an O vacancy with 2 N in place of 2 O beside it near the interface of amorphous Al2O3 on amorphous InGaZnO4, 1.5 Å into the amorphous InGaZnO4 from interface 1; HSE06 (remark: one site in one model; shallow levels aren't counted; the defect moves or rebonds away from this site); stable defect charge at E_F − E_V = 0, with E_V that of a-InGaZnO4: 4 e; q(E_F = E_CBM), a-InGaZnO4: 0.00 e